Task: estimate the r2SCAN meta-GGA result for Al2NP (space group Cm).
Answer: shortest P nearest-neighbour distance 2.292 Å and first-shell P bond distance (max.) 2.351 Å

Q: What does HSE06 hybrid DFT give for InGaBAlP4 (space group Pm, #6)?
A: The shortest P nearest-neighbour distance is 2.008 Å and the first-shell P bond distance (max.) is 2.522 Å.

Task: estimate the r2SCAN meta-GGA result for vanadium tetraphosphide (space group C2/c, #15).
Answer: shortest P nearest-neighbour distance 2.212 Å and first-shell P bond distance (max.) 2.422 Å